DD-r²SCAN predicts that a Zr atom occupying a Ga lattice site next to a Ga vacancy in β-gallium(III) oxide (C2/m, #12) (on Ga bonded to 4 O at 1.84 Å on average and Ga bonded to 4 O at 1.84 Å on average, magnetization 1 μB per cell at charge +1 and 2 μB per cell at charge 0, not the lowest-energy form at charge +1) (remark: it has rearranged away from the named sites; one charge is never the lowest (negative U); may be a broken-symmetry spin state; the host also self-traps holes; its two charges lie on unlike sites; from an extrapolated curve; such barriers missed their lab check, and real ones can be far lower) has a ΔE_b for hole capture, q = 0 (classical, from potential energy curves along the configuration coordinate) of 0.01 eV and an activation barrier for capture of a hole at charge 0, Marcus model of 0.02 eV.